Calculated properties

formula; space group; system; functional; remark; result
wurtzite TeZn; -; tellurium-on-zinc antisite defect (TeZn); HSE06; -; "(−/2−) defect level above the top of the valence band 1.54 eV; (−/2−) defect level below the bottom of the conduction band 0.80 eV"
BeCdSn2As4; I-4; Sb on Sn's site, site 2d at 0 0.5 0.75; r2SCAN+rVV10 with HSE06 band edges; -; "(+/0) defect level above the top of the valence band 0.83 eV; (+/0) defect level below the bottom of the conduction band 0.01 eV"
ordered ZnTe0.125Se0.875; F-43m; selenium self-interstitial (Se_i); r2SCAN with HSE06 band edges; -; "zero-phonon line for electron capture in charge state +1 1.86 eV; reorganisation energy λ for electron capture by a centre of charge +1 0.26 eV; mean phonon energy E_ph for capture of an electron by the +1 charge state 22 meV; lower limit of the Huang-Rhys parameter for electron capture at q = +1 12.2; classical barrier for electron capture by multiphonon emission at a center of charge +1 2.41 eV; emission peak energy for radiative electron capture in charge state +1 1.59 eV"
Heusler GeMnPd2; Fm-3m; (111) facet, half a plane of Ge termination above Pd; r2SCAN; -; on-site magnetic moment μ of the outermost Mn atoms 4.11 μB
ScSe4Te; C2/m; (110) facet, half a plane of Te termination above Se; r2SCAN+rVV10; -; E_vac − E_F 4.9 eV
mercury rhodium selenide HgRh2Se4; Fd-3m; nitrogen atom occupying a selenium lattice site (NSe), defect formation energy minimized over growth conditions; r2SCAN with HSE06 band edges; -; "defect formation energy at the valence band maximum (q = +1) 3.58 eV; defect formation energy at the valence band maximum (q = 0) 3.92 eV; defect formation energy at the valence band maximum (q = -1) 4.33 eV"
zirconium lead oxide Zr6Pb2O; P4/mnc; (100) facet, Zr termination above half a plane of Zr and Zr2Pb2O; r2SCAN; -; γ_surf 1.4 J m-2
alpha-AlF3; -; magnesium atom occupying an aluminum lattice site (MgAl), defect formation energy minimized over growth conditions; r2SCAN with HSE06 band edges; further charges may be stable; "defect formation energy at the valence band maximum (q = 0) 1.11 eV; defect formation energy at the valence band maximum (q = -1) 4.28 eV"
Ge3O9RbTa; P-6c2; neutral oxygen monovacancy (VO), Wyckoff 6k, frac. coords. 0.4 0.26 0.25, μ_O at the O-rich limit; r2SCAN; -; formation energy 3.6 eV
barium magnesium fluoride Ba6Mg7F26; Immm; (123) facet, half a plane of F termination above F, 2 F, F, half a plane of F and MgF5, from the bulk band edges; HSE06; -; E_vac − E_VBM 9.7 eV
calcium hafnium oxide Ca2HfO4; Pbam; calcium monovacancy (VCa); r2SCAN with HSE06 band edges; -; "zero-phonon line for electron capture in charge state -1 4.22 eV; reorganisation energy λ for electron capture by a centre of charge -1 1.17 eV; mean phonon energy E_ph for capture of an electron by the -1 charge state 50 meV; lower limit of the Huang-Rhys parameter for electron capture at q = -1 23.4; classical barrier for electron capture by multiphonon emission at a center of charge -1 2.00 eV; emission peak energy for radiative electron capture in charge state -1 3.05 eV"
sulvanite Cu3NbS4; P-43m; (110) surface, ending in half a plane of Cu2S2 over CuNbS2; r2SCAN; -; "outward relaxation of surface S atoms relative to the slab center 0.00 Å; outward relaxation of surface Cu atoms relative to the slab center -0.40 Å"
rutile F2Ni; P42/mnm; (101) facet, F termination above Ni; r2SCAN+U; -; "offset of occupied surface levels above the VB edge 0.17 eV; offset of the empty surface band minimum below the bulk CBM 0.25 eV; mean tensile surface stress (τ_11 + τ_22)/2 1.0 N/m"
LiMgAuSn; F-43m; (111) surface, ending in half a plane of Li over Sn; r2SCAN; -; E_vac − E_F 3.7 eV
vanadium selenide V5Se4; C2/m; dilute-limit Ni incorporation; r2SCAN; "it replaces V; with a chemical potential of 0.0 eV for the replaced atom"; enthalpy of dissolution of the solute from its elemental form 0.98 eV
MnFe(BO3)2; P-1; (011) surface, ending in 2 O over MnFeB2O2, from the bulk band edges; HSE06; -; CBM depth below vacuum 5.9 eV
ScRuGa intermetallic; Imma; (110) facet, half a plane of RuGa termination above Sc; r2SCAN; -; mean tensile surface stress (τ_11 + τ_22)/2 1.6 N/m
hafnium oxide HfO2; Pca21; silicon–silicon complex (SiHf–SiHf); HSE06; -; "metastable (0/−) defect level above the top of the valence band 5.57 eV; metastable (0/−) defect level below the bottom of the conduction band 0.52 eV; metastable (−/2−) defect level above the top of the valence band 3.49 eV; metastable (−/2−) defect level below the bottom of the conduction band 2.59 eV"
Ni0.5Fe0.5MoO4; P2/c; random solid solution; r2SCAN+U; The cell didn't keep the structure that is given, since the atoms of one kind of site moved 0.09 Å together, so its values are those of a distorted form; heat of formation -1.8 eV atom⁻¹
AlCuSSe; Cc; (010) facet, AlSeS termination above Cu, from the bulk band edges; HSE06; -; CBM depth below vacuum 3.4 eV
iridium silicide Ir3Si5; P21/c; (10-1) facet, 4 Si termination above Ir; r2SCAN; -; γ_surf 1.6 J m-2
orthorhombic Al6Mn; -; dilute-limit Mg incorporation; r2SCAN; it replaces Al; "solution energy at the solubility limit 0.50 eV; solute misfit volume 7.7 Å³ per solute atom"
ordered Mg0.25Hg0.75S; P-43m; (110) facet, half a plane of Hg2S2 termination above MgHgS2, from the bulk band edges; HSE06; -; CBM depth below vacuum 6.1 eV
AgLaSSe2Sr; Cmcm; fluorine atom occupying a selenium lattice site (FSe), defect formation energy minimized over growth conditions; r2SCAN+rVV10 with HSE06 band edges; further charges may be stable; "defect formation energy at the valence band maximum (q = +1) 0.61 eV; defect formation energy at the valence band maximum (q = 0) 2.66 eV; defect formation energy at the valence band maximum (q = -1) 4.57 eV"
SrPdF4; I4/mcm; (112) surface, ending in F over 2 F, from the bulk band edges; HSE06; -; E_vac − E_VBM 8.0 eV
TaW3; Cmcm; neutral W vacancy, site 8g at 0.25 0.37 0.25, W-rich; r2SCAN; -; "defect formation energy without geometry optimisation 4.22 eV; total magnetic moment change ΔM 0.0 μB"
yttrium gallium sulfide YGaS3; Ama2; fluorine atom occupying a sulfur lattice site (FS), 4b position, fractional coordinates 0.25, 0.39, 0.71; r2SCAN+rVV10 with HSE06 band edges; -; "unpaired-spin count for q = +1 0.00; unpaired-spin count for q = 0 1; unpaired-spin count for q = -1 0.00"
Nb2SiTe4; P21/c; (001) facet, 2 Te termination above Nb2Si; r2SCAN+rVV10; -; γ_surf 0.2 J m-2
ordered MgSn0.5Ge0.5N2; Pmn21; nickel atom occupying a tin lattice site (NiSn), at the chemical potentials of the host's decomposition phases; r2SCAN with HSE06 band edges; -; ΔH_f (E_F = E_VBM + E_g/2) 3.55 eV
gallium nitride GaN; -; lithium–calcium complex (LiGa–CaGa); HSE06; -; "E_b (E_F = E_v + E_g/2, isolated defects minus complex) -0.37 eV; E_b (n-type limit, E_F = E_c, isolated defects minus complex) -0.94 eV"
AgBi2ClSe3; P21/m; tin atom occupying a bismuth lattice site (SnBi), Wyck. 2e, frac. coords [0.19, 0.25, 0.93]; HSE06; -; "(+/−) defect level above the top of the valence band 0.49 eV; (+/−) defect level below the bottom of the conduction band 0.61 eV"
ordered Ba0.5Sr0.5TiO3; I4mm; (100) facet, half a plane of O termination above BaSrTi2O2; r2SCAN; -; theoretical surface band gap 2.26 eV